Calculated properties

At the HSE06 level, a F interstitial in IGZO (InGaZnO4) (P2/m, no. 10) (Ga/Zn order: rows, defect charge: 0, electron spin S: 1/2, approx. point group: Cs) shows a spin population summed over all F atoms of 0.03 electrons, a spin population summed over all Ga atoms of -0.02 electrons, a spin population summed over all In atoms of 0.00 electrons, a spin population summed over all O atoms of 0.99 electrons and a spin population summed over all Zn atoms of 0.01 electrons.
According to r²SCAN on HSE06 geometries, F on O's site next to interstitial F in monoclinic HfO2 (P21/c) (charge +1, spin 1/2, on the O site with 3 Hf at a mean 2.08 Å, about C1 symmetry) (remark: a lower, rearranged state exists) has a spin population summed over all F atoms of 0.08 electrons, a spin population summed over all Hf atoms of -0.02 electrons and a spin population summed over all O atoms of 0.94 electrons.
According to DD-PBE0 on HSE06 geometries, F at the O position paired with Sn at the Si position in quartz (silica) (P3221, no. 154) (spin-1/2 center with charge 0 and roughly C1 symmetry) has a spin population summed over all F atoms of 0.00 electrons, a spin population summed over all O atoms of 0.47 electrons, a spin population summed over all Si atoms of 0.01 electrons and a spin population summed over all Sn atoms of 0.52 electrons.
At the PBEsol on HSE06 geometries level, interstitial F next to interstitial F in wurtzite GaN (P63mc) (charge -1, spin 1/2, about Cs symmetry) shows a spin population summed over all F atoms of 0.09 electrons, a spin population summed over all Ga atoms of 0.01 electrons and a spin population summed over all N atoms of 0.91 electrons.
According to DD-PBE0 on HSE06 geometries, a F interstitial paired with a H interstitial in monoclinic zirconia (spin-1/2 center with charge +1 and roughly C1 symmetry) has a spin population summed over all F atoms of 0.08 electrons, a spin population summed over all H atoms of 0.00 electrons, a spin population summed over all O atoms of 0.95 electrons and a spin population summed over all Zr atoms of -0.02 electrons.
At the r²SCAN on HSE06 geometries level, F at the O position paired with a N vacancy defect in sinoite (disilicon dinitride oxide) (spin-1/2 center with charge -1 and roughly C1 symmetry) shows a spin population summed over all F atoms of 0.02 electrons, a spin population summed over all N atoms of 0.20 electrons, a spin population summed over all O atoms of 0.04 electrons and a spin population summed over all Si atoms of 0.74 electrons.
At the r²SCAN on HSE06 geometries level, interstitial F next to interstitial F in bixbyite In2O3 (Ia-3) (charge -1, spin 1/2, about C1 symmetry) shows a spin population summed over all F atoms of 0.07 electrons, a spin population summed over all In atoms of -0.02 electrons and a spin population summed over all O atoms of 0.95 electrons.
At the DD-PBE0 on HSE06 geometries level, a F interstitial paired with an O interstitial in silicon (Si) (charge state 0, total spin 1/2, point group approx. Cs) (remark: this charge is never the stable one) shows a spin population summed over all F atoms of 0.03 electrons, a spin population summed over all O atoms of 0.01 electrons and a spin population summed over all Si atoms of 0.97 electrons.